Nb1 Si4 Ti1 in Amm2 was studied in MS2 (remark: doubtful: it includes the strain energy of another functional's geometry), where its formation energy from the elements equals -0.36 eV atom⁻¹.
Within GGA-PBEsol, Au1 In1 O2 in P3m1 (remark: doubtful) is found to have a formation energy from the elements of -0.47 eV atom⁻¹.
Within GGA-PBEsol, B1 In1 Sb2 in P3m1 is found to have a formation energy from the elements of 0.44 eV atom⁻¹.
Experiment gives As2 Cd1 Sn1 (I-42d) a formation enthalpy of -60.7 kJ/mol, or -0.157 eV/atom. As2 Cd1 Sn1 in R3m was studied in LDA, where its formation energy from the elements equals -0.03 eV atom⁻¹.
Si1 Sn3 in R3m was studied in SevenNet-l3i5 (machine-learned potential), where its formation energy from the elements equals 0.12 eV atom⁻¹.
Within PBE+U, Al1 Fe1 O6 Tb2 in P2_1/c is found to have a formation energy from the elements of -3.31 eV atom⁻¹.
Measurements on Bi1 Se1 (P-3m1) find a formation enthalpy of -44 kJ/mol (298.15 K, solution calorimetry). Within PET-OMAD-S (machine-learned potential), Bi1 Se1 in P2_1/c (remark: doubtful: it includes the strain energy of another functional's geometry) is found to have a formation energy from the elements of -0.19 eV atom⁻¹.
Mo3 N5 Zr2 in R-3m was studied in WC (remark: doubtful: it includes the strain energy of another functional's geometry), where its formation energy from the elements equals -1.14 eV atom⁻¹.
Ca2 Hf1 O6 Sn1 in Amm2 was studied in RPBE (remark: doubtful: it includes the strain energy of another functional's geometry), where its formation energy from the elements equals -2.55 eV atom⁻¹.
Cl3 Cs2 Ge2 I3 in P-4m2 was studied in MACE-MPA-0 (machine-learned potential), where its formation energy from the elements equals -1.17 eV atom⁻¹.
When NbN (phase not stated) is measured, the formation enthalpy is -59 kcal/mol (298 K). Within GGA-PBE, WC-type NbN is found to have a formation energy from the elements of -1.17 eV atom⁻¹.
Sn3Ge2C in Imm2 was studied in GGA-PBE (remark: doubtful: it includes the strain energy of another functional's geometry), where its formation energy from the elements equals 0.38 eV atom⁻¹.